Simulation summary

| crystal | symmetry | case | theory | electron work function [eV] |
|---|---|---|---|---|
| RhInBi (110) | F-43m | 11.4 Å film | HSE06 | 4.33 |